When ordered HgS0.5Se0.5 [P-4m2, #115] (uniaxial strain ε = -0.5% along [001]) is calculated with Stillinger-Weber (force field), the E_strain is 0.091 meV atom⁻¹ and the tension-positive uniaxial stress is -0.218 GPa.

When GaP [R-3m] (+3.6% biaxial strain in the (0001) plane, other dimensions held) is calculated with DFT-PBE, the E_strain is 27.21 meV atom⁻¹ and the average of the two in-plane principal stresses (tension taken as positive) is 5.242 GPa.

We ran PET-OMat-S+D3(BJ) (machine-learned potential) on In2SSe2 [P-3m1, #164] (-1% biaxial strain parallel to (0001)) and found that its E_strain is 1.772 meV atom⁻¹ and its average of the two in-plane principal stresses (tension taken as positive) is -1.201 GPa.

When trigonal F6Li2Zr (-1% biaxial strain parallel to (0001)) is calculated with SCAN, the E_strain is 1.225 meV atom⁻¹ and the average of the two in-plane principal stresses (tension taken as positive) is -1.089 GPa.

We ran r2SCAN+D3(BJ) on S3Sb2 [C2/m, #12] (+3% equibiaxial strain in (001), other strain components zero) and found that its E_strain is 10.55 meV atom⁻¹ and its average of the two in-plane principal stresses (tension taken as positive) is 2.027 GPa.

When NiWO4 [P2/c] (-0.75% uniaxial strain along [001]) is calculated with PET-OMat-S (machine-learned potential), the E_strain is 0.430 meV atom⁻¹ and the tension-positive uniaxial stress is -1.669 GPa.

When 2H-Se2W (+0.5% biaxial strain parallel to (0001)) is calculated with GFN1-xTB (tight binding), the E_strain is 0.593 meV atom⁻¹ and the average of the two in-plane principal stresses (tension taken as positive) is 0.985 GPa.

We ran DFT-r2SCAN on MoO6Re [P4/nmm, #129] (-1.5% biaxial strain parallel to (001)) (remark: doubtful) and found that its E_strain is 9.560 meV atom⁻¹.

When GeSi7 [P-43m] (-0.75% biaxial strain in the (001) plane) is calculated with DFT-PBE, the E_strain is 1.208 meV atom⁻¹ and the average of the two in-plane principal stresses (tension taken as positive) is -1.255 GPa.

When Ruddlesden-Popper Sr2SnO4 [I4/mmm] (+1% biaxial strain in the (001) plane, other dimensions held) is calculated with CHGNet 0.3.0 (machine-learned potential), the E_strain is 1.990 meV atom⁻¹ and the average of the two in-plane principal stresses (tension taken as positive) is 1.988 GPa.

When As3Ga2In2Sb [R3m, #160] (uniaxial strain ε = -1.5% along [0001]) is calculated with WC, the E_strain is 1.985 meV atom⁻¹ and the tension-positive uniaxial stress is -1.468 GPa.

When Al4AuCu [Cccm, #66] (uniaxial strain ε = +2.4% along [100]) is calculated with EAM (force field), the E_strain is 1.318 meV atom⁻¹ and the tension-positive uniaxial stress is 1.031 GPa.

When A15 Nb3Os [Pm-3n] (+2% uniaxial strain along [001]) is calculated with SevenNet-l3i5 (machine-learned potential), the E_strain is 3.186 meV atom⁻¹ and the tension-positive uniaxial stress is 2.949 GPa.

We ran PET-MAD-S 1.6 (machine-learned potential) on ordered Sn0.75Ge0.25O2 [Immm, #71] (uniaxial strain ε = -0.75% along [010]) and found that its E_strain is 0.672 meV atom⁻¹ and its tension-positive uniaxial stress is -2.591 GPa.

We ran PET-OMat-S (machine-learned potential) on Bi3Sn3Th2 [R-3m, #166] (uniaxial strain ε = -3% along [0001]) and found that its E_strain is 6.643 meV atom⁻¹ and its tension-positive uniaxial stress is -2.432 GPa.

We ran revTPSS on ordered In0.5Al1.5O3 [R3, #146] (+2% biaxial strain parallel to (0001)) and found that its E_strain is 10.80 meV atom⁻¹ and its average of the two in-plane principal stresses (tension taken as positive) is 9.302 GPa.

When CoPdSi2 [P21] (-4.5% biaxial strain in the (001) plane) is calculated with PET-OMat-S (machine-learned potential), the E_strain is 25.17 meV atom⁻¹ and the average of the two in-plane principal stresses (tension taken as positive) is -6.221 GPa.

When AlAsIn2Sb2 [Imm2, #44] (-1.5% biaxial strain parallel to (001)) is calculated with SevenNet-0 (machine-learned potential), the E_strain is 2.316 meV atom⁻¹ and the average of the two in-plane principal stresses (tension taken as positive) is -0.783 GPa.

When N4PSc4Ti [Cm, #8] (-1.5% biaxial strain parallel to (100)) is calculated with MACE-MPA-0 (machine-learned potential), the E_strain is 5.731 meV atom⁻¹ and the average of the two in-plane principal stresses (tension taken as positive) is -5.149 GPa.

We ran rigid-ion Morse (force field) on MgO3Zn2 [Imm2, #44] (+0.8% biaxial strain parallel to (001)) and found that its E_strain is 0.338 meV atom⁻¹ and its average of the two in-plane principal stresses (tension taken as positive) is 0.546 GPa.

When S2ScTl [P6_3/mmc, #194] (+2% equibiaxial strain in (0001), other strain components zero) is calculated with DFT-PBEsol, the E_strain is 6.917 meV atom⁻¹ and the average of the two in-plane principal stresses (tension taken as positive) is 2.400 GPa.

When γ′-Co4N (ε = +2.4% along [111], all other strain components zero) is calculated with DFT-PBEsol (remark: doubtful), the E_strain is 6.229 meV atom⁻¹.

When AlAs3In6P4 [R3m, #160] (uniaxial strain ε = +1% along [0001]) is calculated with DFT (LDA), the E_strain is 0.871 meV atom⁻¹ and the tension-positive uniaxial stress is 1.089 GPa.

When GeMgTe3 [Pm, #6] (+1.2% biaxial strain parallel to (001)) is calculated with rev-vdW-DF2, the E_strain is 1.310 meV atom⁻¹ and the average of the two in-plane principal stresses (tension taken as positive) is 0.578 GPa.

When a sheet of Hf2S4Se2Zr (uniaxial strain εxx = +1.6%, x ∥ shortest lattice vector) is calculated with DFT-PBEsol, the E_strain is 2.223 meV atom⁻¹ and the 2D uniaxial stress σ (positive in tension) is 1.162 N/m.

When Ge2NbSi2W [Cm, #8] (+2% equibiaxial strain in (001), other strain components zero) is calculated with SevenNet-l3i5 (machine-learned potential), the E_strain is 14.42 meV atom⁻¹ and the average of the two in-plane principal stresses (tension taken as positive) is 7.316 GPa.

We ran MACE-MPA-0 (machine-learned potential) on CoCuRu2 [Pmmm, #47] (+1.5% biaxial strain parallel to (001)) and found that its E_strain is 5.986 meV atom⁻¹ and its average of the two in-plane principal stresses (tension taken as positive) is 4.940 GPa.

When HfLi8O6 [R-3, #148] (+1.6% biaxial strain parallel to (0001)) is calculated with DFT-PBEsol, the E_strain is 2.656 meV atom⁻¹ and the average of the two in-plane principal stresses (tension taken as positive) is 3.143 GPa.

We ran PET-MAD-S 1.6 (machine-learned potential) on LiOsO3 [R-3c] (-1.5% biaxial strain in the (10-10) plane) and found that its E_strain is 3.481 meV atom⁻¹ and its average of the two in-plane principal stresses (tension taken as positive) is -3.861 GPa.

We ran DFT-PBE on ordered Cd0.6Zn0.4O [R-3m, #166] (uniaxial strain ε = +2% along [0001]) and found that its E_strain is 2.434 meV atom⁻¹ and its tension-positive uniaxial stress is 3.249 GPa.

We ran PET-MAD-S 1.6 (machine-learned potential) on GaInO3 [R32, #155] (-2% biaxial strain parallel to (0001)) and found that its E_strain is 11.57 meV atom⁻¹ and its average of the two in-plane principal stresses (tension taken as positive) is -8.479 GPa.

When ordered CdSe0.75Te0.25 [Cm, #8] (+3.38% shear deformation between [010] and [100]) is calculated with bond-order (force field), the E_strain is 1.563 meV atom⁻¹ and the tangential stress is 0.524 GPa.